formula  space group  functional  result
LaTeF  P-6m2  r2SCAN  distance between the nearest lanthanum and fluorine atoms 2.49 Å; distance between the nearest lanthanum and tellurium atoms 3.37 Å
Sr4Sn3O10  I4/mmm  r²SCAN shifted to the HSE06 gap  refractive index n (λ → ∞) 1.88; ε∞ 3.53; n at 589 nm 1.91; Δn(λ → ∞) 0.012; birefringence Δn at 589 nm 0.012; constringence 38
Sr4AlGe3  Pmm2  r2SCAN  number of electrons in occupied 3p states per Al atom 2.8; mean energy of the filled aluminum 3p states measured from the Fermi level -1.61 eV; number of electrons in occupied 4s states per Ge atom 1.6; mean energy of the filled germanium 4s states measured from the Fermi level -8.27 eV; number of electrons in occupied 4p states per Ge atom 3.6; mean energy of the filled germanium 4p states measured from the Fermi level -2.10 eV
KTlIrF6  P-31c  r2SCAN  magnetic moment per atom 0.00 μB/atom
La2RhAuGa  P21/m  r2SCAN  Fermi-level DOS including spin-orbit effects 0.73 per eV per atom
Cu9SbAs2S12  I-42m  r2SCAN  number of electrons in occupied 3d states per Cu atom 9.7; mean energy of the filled copper 3d states measured from the Fermi level -2.35 eV; number of electrons in occupied 5s states per Sb atom 1.5; mean energy of the filled antimony 5s states measured from the Fermi level -11.15 eV; number of electrons in occupied 5p states per Sb atom 2.5; number of electrons in occupied 4s states per As atom 1.6
ordered Hf0.375Zr0.625N  R-3m  r2SCAN  real part of the dielectric function at 633 nm -15; imaginary part of the relative permittivity at 633 nm 1.9
RbYSnS3  Pnma  r²SCAN+rVV10  heat of formation -1.59 eV/atom
Sr3In2Ge4  C2/m  r2SCAN  interband ε2 at 3 eV 21; interband ε2 at 5 eV 6.3
BaCoSi2  Pmmn  r2SCAN  reflectance (λ = 450 nm) 35 %; reflectance (λ = 550 nm) 44 %; reflectance (λ = 633 nm) 53 %; reflectance (λ = 650 nm) 53 %
PrTiGe  P4/nmm  r2SCAN  total magnetic moment μ_tot excluding 4f electrons 0.00 μB per formula unit
Li4FeSbTe2O12  P1  r²SCAN+U  magnetic moment per atom 0.00 μB/atom
Ti5Sn2As2  Cmce  r2SCAN  Fermi-level DOS including spin-orbit effects 0.41 per eV per atom
LaCo6Ge6  P6/mmm  r2SCAN  volume dependence of the magnetic moment, ∂ln m/∂ln V 5.13; bulk modulus −V(∂P/∂V) 123 GPa
Ta4NbCr  P4/mmm  r2SCAN  reflectance (λ = 450 nm) 52 %; reflectance (λ = 550 nm) 52 %; reflectance (λ = 633 nm) 51 %; reflectance (λ = 650 nm) 52 %
Sr2Rh3Ir2B4  Fmmm  r2SCAN  real part of the dielectric function at 633 nm 6.0; imaginary part of the relative permittivity at 633 nm 19